Calculated properties

HSE06 ΔSCF on r²SCAN+rVV10 geometries predicts that a surface Zr atom (bonded to 5 O, and to 2 F of the adsorbate; 0.8 Å below the adsorbate-free surface's top heavy atom) beside reacted ClF3 (split into ClF (on O and Zr) and 2 × F (on Zr)) on clean monoclinic ZrO₂(1̄11) surface (adsorbed at an areal density of 0.75/nm²) (remark: its lab check passed, but had no case like this; other products may be lower; less sure for a transition metal in a compound) has a zirconium 3d5/2 core-electron binding energy shift (ΔCEBE) from the same level in the substrate of 0.24 eV.